Computed values

- Bi1 Co1 O6 Ru1 Sr1 (Pc): r2SCAN θ_CW -25 K
- La2 Sb2 Sr1 (P4/mbm): r²SCAN+rVV10 V_zz at the Sr nucleus 0.91 ×10²¹ V/m², EFG asymmetry (Sr) 0.76, Sr quadrupolar coupling constant C_Q (absolute value) 6.73 MHz, highest-frequency Sr NQR line 1.07 MHz, EFG asymmetry (La) 0.59
- Au1 Mn1 Pd2 (P4/mmm): r2SCAN V_zz at the Au nucleus -8.54 ×10²¹ V/m², EFG asymmetry (Au) 0.00, Au quadrupolar coupling constant C_Q (absolute value) 113 MHz, highest-frequency Au NQR line 56.5 MHz
- monolayer antimonene on IrTe2: r²SCAN+rVV10 with HSE06 band edges (remark: this method failed a lab check: a barrier's change between two contacts, against spectra) p-type Schottky barrier 0.539 eV